DFT-PBEsol run on Al4SbPAs2 (Pm, #6), uniaxial strain ∥ [001]: +1.5%, transverse dimensions constant finished: theoretical min. direct gap = 0.574 eV